Simulation summary

## (01-18)-oriented LiNi3Ga4 surface in R-3m, non-spin-polarized
r2SCAN meta-GGA results
surface energy σ: 0.96 J/m²

## (11-20)-oriented Ti2Ni3Ge surface in P6_3/mmc
r2SCAN meta-GGA results
surface energy σ: 2.20 J/m²

## (10-1)-oriented Au3Ga(NO2)4(NO3)16 surface in P-1
r²SCAN+rVV10 results
surface energy σ: 0.26 J/m²

## delta′-NbN in P63/mmc, (20-21) surface
r2SCAN meta-GGA results
surface energy σ: 2.47 J/m²

## Sc4Sb3 in I-43d, (310) surface
r2SCAN meta-GGA results
surface energy σ: 0.92 J/m²

## Mo5Cr4 in I4/mmm, (101) surface, no spin
DFT-LDA results
surface energy σ: 3.46 J/m²

## (21-31)-oriented Chevrel Mo3Se4 surface
RPBE results
surface energy σ: 0.21 J/m²

## (110)-oriented Cu2SnSe2S surface in Cc
r2SCAN meta-GGA results
surface energy σ: 0.38 J/m²

## (131)-oriented LaGeBi surface in Cmcm
r²SCAN+rVV10 results
surface energy σ: 0.89 J/m²

## (100)-oriented TaMn surface in Pm-3m, non-spin-polarized
DFT (PBEsol) results
surface energy σ: 3.94 J/m²

## LaMgCu2 in P63/mmc, (10-12) surface
r2SCAN meta-GGA results
remark: perhaps lowered by a distortion
surface energy σ: 1.04 J/m²

## TaZn3 in Pm-3m, (110) surface
r2SCAN meta-GGA results
surface energy σ: 2.24 J/m²

## Ti2SnO6 in P42/mnm, (110) surface
r2SCAN meta-GGA results
surface energy σ: 0.77 J/m²

## (150)-oriented WAlB MAB phase surface
r2SCAN meta-GGA results
surface energy σ: 2.20 J/m²

## (111)-oriented HfMoAl surface in Amm2
r2SCAN meta-GGA results
surface energy σ: 2.32 J/m²

## (211)-oriented Y3Ni6Ga2 surface in Im-3m, non-spin-polarized
r2SCAN meta-GGA results
surface energy σ: 1.71 J/m²

## Zr6RuO in P-1, (213) surface
r2SCAN meta-GGA results
surface energy σ: 1.88 J/m²

## (111)-oriented Ag3BiTe4 surface in P2/m
r²SCAN+rVV10 results
surface energy σ: 0.34 J/m²

## (111)-oriented NiPtAl2 surface in P4/mmm, non-spin-polarized
r2SCAN meta-GGA results
surface energy σ: 1.59 J/m²

## (01-11)-oriented ScTi2N2 surface in P-3m1
r²SCAN+rVV10 results
surface energy σ: 1.97 J/m²

## LuYO2(O2) in Cm, (001) surface
r2SCAN meta-GGA results
surface energy σ: 1.13 J/m²

## (112)-oriented LuVO4 surface in Cmcm
r2SCAN meta-GGA results
surface energy σ: 0.80 J/m²

## (111)-oriented TiZn2Ga surface in P4/mmm
r2SCAN meta-GGA results
surface energy σ: 1.73 J/m²

## (012)-oriented TaRu2 surface in Pnma
r2SCAN meta-GGA results
surface energy σ: 2.93 J/m²